Simulation summary

Al3 In2 P4 Sb1 (R3m, no. 160), +1% (11-20) biaxial strain by DFT-HSE06 -> out-of-plane strain ε<sub>⊥</sub> for the (11-20) orientation -0.607 %
Ca3Cd2Cu2As4 (P-3m1), -2.25% biaxial strain in the (11-20) plane by DFT-r2SCAN -> out-of-plane strain ε<sub>⊥</sub> for the (11-20) orientation 1.266 %